Calculated properties

a-In-Ga-O (cation ratio In:Ga = 1:1), O atom (bonded to 3 In and 1 Ga; 2.86 Å from the defect) at an O vacancy holding one H (charge -1; as H on metal; the missing O was bonded to 2 In and 2 Ga; nearest metals Ga at 1.9 Å, In at 2.1 Å, In at 2.2 Å, Ga at 2.3 Å and Ga at 3.6 Å) by r2SCAN (remark: such values missed their lab check; a learned potential made the glass; metals trap two of the electrons, and in HSE06 such forms are almost never as stable as charge +1; the sign means little, as η is near 1) -> ¹⁷O QCC (C_Q) 1.54 MHz, η (EFG) 0.93
hydroxylated m-ZrO2(001) (7.5 μ-OH per nm²), gain peak (mostly the Mo-O stretch of O bonded to Mo) in the infrared difference spectrum (after less before, reacting groups only, field normal to the surface, 20 cm-1 line width) of the step O-H* + MoO2Cl2 → O-MoO2Cl* + HCl, in-plane cell area of 1.1 nm² by r²SCAN+rVV10 (remark: not checked against measurements; the product may have lower forms) -> integrated absorption intensity A gained per cell, as for one IR line of equal height 80 km/mol
cyclo[CH2CH2CH2CH2CH2]* → cyclo[CH2CH2CH2CH2CH]* + H* on the Al-terminated (10-11) surface of Ni2Al3 by RPBE//rev-vdW-DF2 (remark: not checked against measurements) -> reaction energy E_rxn, non-interacting separate adsorbates -0.24 eV
interstitial Li in amorphous Ru80P20, relaxed from the largest voids, site-averaged by PBEsol on r²SCAN geometries (remark: not checked against measurements; a learned potential made the glass) -> solution energy with respect to elemental bulk Li -0.08 eV, solution energy at the easiest hop's saddle against bulk Li 1.27 eV
diamond(111), with one H on each top C atom, ordered monolayer of the alkyne C12H5F17 (C-H* + R-C≡CH → C-CH=CHR*, R = 1H,1H,2H,2H-perfluorodecyl), 2.61 molecules per nm², 1 per cell by BEEF-vdW on rev-vdW-DF2 geometries (remark: not checked against measurements) -> ΔE_rxn per molecule (vs uncoated surface + gas, negative if favourable) -1.64 eV
reaction SiH2Cl2* → SiHCl2* + H* on Si-terminated MnP-type RhSi(011) (axes b < a < c) precovered with 4.4 CH2CHCH2 per nm², in-plane cell area 1.58 nm² by RPBE//rev-vdW-DF2 (remark: the layer rearranges into a higher form than its reference, and a lower one may exist; DFT didn't follow the whole path; the reactant is unbound in this method, so this means little) -> forward barrier Ea,fwd, referenced to the adsorbed reactant 2.33 eV
Rh3Li (Imm2, No. 44) by PBEsol (remark: not checked against measurements) -> squared Drude plasma frequency (ħω_p)² along a 61.6 eV², square of the intraband plasma energy along the b axis 24.4 eV², c-axis Drude plasma energy squared 36.3 eV²
substrate-free HfO2 film 4 cation layers thick, cut parallel to the (001) plane of the antipolar Pbca crystal, clean slab, indexed to a 10.0 × 5.2 × 5.0 Å bulk cell by PBEsol on r²SCAN+rVV10 geometries (remark: not checked against measurements; it may have no barrier to the lower form; only metastable) -> specific surface energy (mean of both faces) 1.78 J m-2, relative energy ΔE referenced to monoclinic P21/c bulk 764.1 meV per cation, absolute vacuum-level difference between the two surfaces 0.00 eV
amorphous In-Zn oxide (In:Zn = 2:1), Zn atom (bonded to 5 O at 2.01 to 2.39 Å), defect-free, quenched sample 4 by r²SCAN with semicore states (remark: such values missed their lab check; a learned potential made the glass) -> nuclear quadrupole coupling constant C_Q of ⁶⁷Zn -11.1 MHz
Mg-for-Ru substitution at the CSL interface of RuAl(110) and TiN(111) (Ti-terminated), area per solute 1.64 nm², supercell with 13:21 surface cells, rotation angle 11.3°, in-plane strains in TiN of 1.7% and -1.2% by RPBE (remark: not checked against measurements; an idealized interface, with no sites tried inside the TiN) -> min E_seg vs. substitutional solute in bulk RuAl (E_seg < 0: segregation favored) -0.07 eV
P21/c monoclinic phase of Hf0.25Zr0.75O2 with Ti dopants occupying 3.12% of cation sites, cell and ions relaxed to zero stress, single Zr24Hf7TiO64 SQS cell by r²SCAN+rVV10 -> ⟨Z*⟩ of Ti 5.16 e, ⟨Z*⟩ of Zr 5.29 e, ⟨Z*⟩ of Hf 5.22 e, ⟨Z*⟩ of O -2.64 e
vitreous HfSiO4, reaction Si-O + NH3 → Si-NH2 + H-O of one molecule with one Si-O bond, single typical site: bond length 1.62 Å, Si under attack with 4 O neighbors, departing O with 2 Si neighbors and a bond angle of 138° by transition-state theory on r²SCAN+rVV10 (remark: not checked against measurements; a learned potential made the glass; other bonds change too; includes the molecule's move from another atom, where it may react more easily; no tunnelling or back reaction) -> log10 of the pre-exponential factor in s⁻¹ at 25 °C, including the zero-point contribution 16.1, log10 of the pre-exponential factor in s⁻¹ at 400 °C, including the zero-point contribution 14.7, log10 of the pre-exponential factor in s⁻¹ at 900 °C, including the zero-point contribution 14.3
MoOCl4* + H* → MoOCl3* + HCl* on Mo3Si(110) (Si termination, precovered with 14.8 H per nm²), in-plane cell area 1.35 nm² by optB88-vdW//rev-vdW-DF2 (remark: the same calculation in rev-vdW-DF2 missed its lab check on clean surfaces' barriers; the layer rearranges into a higher form than its reference, and a lower one may exist; it may split as it lands; the barrier may be too high, as the path starts above the reactants' lowest state; the barrier may be too low, as DFT didn't follow the whole path) -> Ea relative to separately adsorbed reactants 1.97 eV
Si–N bond cleavage in water of the SiON model cluster Si(OSiH3)3–NHSiH3 by OH⁻ accompanied by N(CH3)4⁺, associative mechanism, 3 additional explicit waters, preformed etchant complex at 1 mol/L by PBE0-D3(BJ)/SMD//B3LYP-D4 (remark: this method missed its lab check; the change with temperature is unreliable; ωB97M-V's Si-N barriers are far below those from measured etch rates) -> log10 of the Eyring rate constant per bond (s⁻¹) at 80 °C and 1 M preassociated etchant 4.8
adsorbate-free W(110) surface, ordered monolayer of the alkyne C20H38 (R-C≡CH → RCC* + ½ H2, R = octadecyl) by optB88-vdW on rev-vdW-DF2 geometries (remark: not checked against measurements; a small difference, which magnifies errors) -> energy change per molecule added on taking the packing density from 3.54 to 4.04 per nm² (negative if energy is released) -4.8 eV, energy change per molecule added on taking the packing density from 4.04 to 4.72 per nm² (negative if energy is released) -5.6 eV
gas-phase reaction TaCl5 + CH3CH2OH → Ta(CH3CH2O)Cl4 + HCl by transition-state theory with Eckart tunneling on PW6B95-D3(BJ)//ωB97X-D3(BJ) (remark: the same calculation in ωB97M-V missed its lab check on rates; overstated, as the saddle lies below the reactants) -> log10 of the high-pressure-limit rate constant (cm³ molecule⁻¹ s⁻¹) at 100 °C -13.5, log10 of the high-pressure-limit rate constant (cm³ molecule⁻¹ s⁻¹) at 200 °C -13.8, log10 of the high-pressure-limit rate constant (cm³ molecule⁻¹ s⁻¹) at 300 °C -13.9, log10 of the high-pressure-limit rate constant (cm³ molecule⁻¹ s⁻¹) at 400 °C -13.9